DFT results

Calculations on a neutral native lead interstitial in rock salt PbSe (Fm-3m, No. 225) (calculated in a cell of 32 atoms) with HSEsol yield a total magnetic moment per cell of 2 Bohr magnetons and a highest spin moment of any atom of 0.317 Bohr magnetons.

Calculations on a neutral vacancy on the aluminum sublattice in ordered Sc0.75Al0.25N (Pmmm, No. 47) (in-plane biaxial strain of +0.75%, (100) orientation (pseudocubic {110}), 32-atom simulation cell) with HSE (remark: doubtful) yield a total magnetic moment per cell of 0.249 Bohr magnetons and a highest spin moment of any atom of 0.048 Bohr magnetons.

With GGA-PBE, we obtain for aluminum replacing iron (site 2 of 2) in Fe2S3O12 (R-3, No. 148) (sublattice concentration 1/4) a total magnetic moment per cell of 15 Bohr magnetons and a highest spin moment of any atom of 4.038 Bohr magnetons.

Calculations on silver replacing magnesium (site 2 of 2) in Mg4GeSnO8 (P3m1, No. 156) (sublattice concentration 1/8) with GGA-PBE yield a total magnetic moment per cell of 0.996 Bohr magnetons and a highest spin moment of any atom of 0.445 Bohr magnetons.

Calculations on C substituting for N (site 3 of 4) in YScGa4N6 (Cm) (16.7% C) with AM05 (remark: doubtful) yield a total magnetic moment per cell of 0.248 Bohr magnetons and a highest spin moment of any atom of 0.127 Bohr magnetons.

With r²SCAN, we obtain for a neutral vacancy on the zinc sublattice (site 2 of 3) in AlInZn3O6 (R3m, No. 160) (calculated in a cell of 33 atoms) a total magnetic moment per cell of 2 Bohr magnetons and a highest spin moment of any atom of 0.399 Bohr magnetons.

With GGA-PBEsol, we obtain for antimony replacing sulfur in BaS (I4/mmm, No. 139) (doped with 12.5% antimony and biaxially strained by +1% in the (001) plane) a total magnetic moment per cell of 0.907 Bohr magnetons and a highest spin moment of any atom of 0.232 Bohr magnetons.

With r²SCAN, we obtain for a neutral vacancy on the sodium sublattice in Na2BaS2 (P-3m1, No. 164) (calculated in a cell of 30 atoms) a total magnetic moment per cell of 0.973 Bohr magnetons and a highest spin moment of any atom of 0.078 Bohr magnetons.